Computed values

formula  system  functional  remark  (0/-2) charge transition level above the VBM of amorphous Si3N4 [eV]
W on Si's site near the interface of SiO2 on Si3N4  1.2 Å into the amorphous SiO2 from interface 2, at a site bonded to 1 N + 3 O  HISS  one site in one model; includes a wider rearrangement of the stack; not converged with the cell's size; the same calculation in HSE06 missed its lab check  4.27